At the r²SCAN level, interstitial O in Zr4InN2 (Cmcm) shows an E_bind (single O interstitial) of 4.10 eV, a relaxation volume Ω_rel of an interstitial oxygen atom of 7.2 Å³ and a change in total magnetic moment of the cell on adding one O atom of 0.00 μB.
According to r²SCAN+rVV10, an O interstitial defect in CdMgTe₂ (P4̄m2, no. 115) has an E_bind (single O interstitial) of 1.31 eV, a relaxation volume Ω_rel of an interstitial oxygen atom of 3.0 Å³ and a change in total magnetic moment of the cell on adding one O atom of 0.00 μB.
At the r²SCAN+rVV10 level, interstitial O in Mg2Cd2TeSe3 (C2) shows an E_bind (single O interstitial) of 1.11 eV, a relaxation volume Ω_rel of an interstitial oxygen atom of 2.5 Å³ and a change in total magnetic moment of the cell on adding one O atom of 0.00 μB.
According to r²SCAN, an O interstitial defect in NiRuS₄ (P2₁/c, no. 14) has an E_bind (single O interstitial) of -0.28 eV, a relaxation volume Ω_rel of an interstitial oxygen atom of 11.5 Å³ and a change in total magnetic moment of the cell on adding one O atom of 0.00 μB.
At the r²SCAN level, an O interstitial defect in hexagonal GePd₂ shows an E_bind (single O interstitial) of -0.33 eV, a relaxation volume Ω_rel of an interstitial oxygen atom of 11.9 Å³ and a change in total magnetic moment of the cell on adding one O atom of 0.00 μB.
At the r²SCAN+U level, interstitial O in La₁₈Ni₁₂O₄₁ (Cm, no. 8) shows an E_bind (single O interstitial) of 1.61 eV, a relaxation volume Ω_rel of an interstitial oxygen atom of -6.5 Å³, a change in total magnetic moment of the cell on adding one O atom of 0.00 μB and a magnitude of the volume change on inserting one O atom of 6.5 Å³.
At the r²SCAN level, an O interstitial defect in Nb₂Te₃ (C2/m, no. 12) shows an E_bind (single O interstitial) of 1.89 eV, a relaxation volume Ω_rel of an interstitial oxygen atom of 89.1 Å³ and a change in total magnetic moment of the cell on adding one O atom of -1.77 μB.
According to r²SCAN, an O interstitial defect in Ir₂MoTi₃ (P3̄m1, no. 164) has an E_bind (single O interstitial) of 1.70 eV, a relaxation volume Ω_rel of an interstitial oxygen atom of 8.4 Å³ and a change in total magnetic moment of the cell on adding one O atom of 0.00 μB.
At the r²SCAN level, an O interstitial defect in CuSb₃Zr₅ (P6₃/mcm, no. 193) shows an E_bind (single O interstitial) of 2.69 eV, a relaxation volume Ω_rel of an interstitial oxygen atom of 9.2 Å³ and a change in total magnetic moment of the cell on adding one O atom of 0.00 μB.
At the r²SCAN level, interstitial O in ZrTiN2 (R-3m) shows an E_bind (single O interstitial) of -0.18 eV, a relaxation volume Ω_rel of an interstitial oxygen atom of 12.1 Å³ and a change in total magnetic moment of the cell on adding one O atom of 0.00 μB.
At the r²SCAN+U level, interstitial O in Ba5Co4MnO14 (P21) shows an E_bind (single O interstitial) of -0.43 eV, a relaxation volume Ω_rel of an interstitial oxygen atom of 6.9 Å³, a change in total magnetic moment of the cell on adding one O atom of 0.00 μB and a magnitude of the volume change on inserting one O atom of 6.85 Å³.
According to r²SCAN, interstitial O in OZr₆ (P3̄1m, no. 162) has an E_bind (single O interstitial) of 6.04 eV, a relaxation volume Ω_rel of an interstitial oxygen atom of 1.0 Å³ and a change in total magnetic moment of the cell on adding one O atom of 0.00 μB.
According to BEEF-vdW, an O interstitial defect in InPt₅ (Cmmm, no. 65) has an E_bind (single O interstitial) of -1.12 eV, a relaxation volume Ω_rel of an interstitial oxygen atom of 13.6 Å³ and a change in total magnetic moment of the cell on adding one O atom of 0.00 μB.
According to r²SCAN, interstitial O in Hf4SiN3 (P63/mmc) (remark: with the framework broken) has an E_bind (single O interstitial) of 3.56 eV.
At the r²SCAN level, interstitial O in Ni5Si2 (Cccm) shows an E_bind (single O interstitial) of 0.85 eV, a relaxation volume Ω_rel of an interstitial oxygen atom of 5.9 Å³ and a change in total magnetic moment of the cell on adding one O atom of 0.00 μB.
According to r²SCAN, an O interstitial defect in NTi₆ (P3̄1m, no. 162) has an E_bind (single O interstitial) of 6.14 eV, a relaxation volume Ω_rel of an interstitial oxygen atom of 2.3 Å³ and a change in total magnetic moment of the cell on adding one O atom of 0.00 μB.
At the GGA-PBEsol level, interstitial O in WC-type VN (P-6m2) shows an E_bind (single O interstitial) of -2.24 eV, a relaxation volume Ω_rel of an interstitial oxygen atom of 10.2 Å³ and a change in total magnetic moment of the cell on adding one O atom of 0.00 μB.
At the r²SCAN level, interstitial O in Zr6TlAl (P4/mmm) shows an E_bind (single O interstitial) of 5.02 eV, a relaxation volume Ω_rel of an interstitial oxygen atom of 4.8 Å³ and a change in total magnetic moment of the cell on adding one O atom of 0.00 μB.
According to r²SCAN, an O interstitial defect in Cu₅Mg (R32, no. 155) has an E_bind (single O interstitial) of 1.24 eV, a relaxation volume Ω_rel of an interstitial oxygen atom of 10.3 Å³ and a change in total magnetic moment of the cell on adding one O atom of 0.00 μB.
At the r²SCAN level, interstitial O in Al₂O₄Sr (P6₃, no. 173) shows an E_bind (single O interstitial) of -1.09 eV, a relaxation volume Ω_rel of an interstitial oxygen atom of 7.9 Å³ and a change in total magnetic moment of the cell on adding one O atom of 0.00 μB.
At the r²SCAN level, interstitial O in ZnTi6N4 (Cmcm) shows an E_bind (single O interstitial) of 3.29 eV, a relaxation volume Ω_rel of an interstitial oxygen atom of 7.9 Å³ and a change in total magnetic moment of the cell on adding one O atom of 0.00 μB.
At the r²SCAN level, an O interstitial defect in Nb₃Si (I4̄, no. 82) shows an E_bind (single O interstitial) of 3.06 eV, a relaxation volume Ω_rel of an interstitial oxygen atom of 7.4 Å³ and a change in total magnetic moment of the cell on adding one O atom of 0.00 μB.
According to r²SCAN, an O interstitial defect in BPd₅ (P2₁/c, no. 14) has an E_bind (single O interstitial) of -0.84 eV, a relaxation volume Ω_rel of an interstitial oxygen atom of 14.1 Å³ and a change in total magnetic moment of the cell on adding one O atom of 0.00 μB.
At the r²SCAN level, an O interstitial defect in AgIn₈La₂ (P4/mmm, no. 123) shows an E_bind (single O interstitial) of 2.78 eV, a relaxation volume Ω_rel of an interstitial oxygen atom of 14.6 Å³ and a change in total magnetic moment of the cell on adding one O atom of 0.00 μB.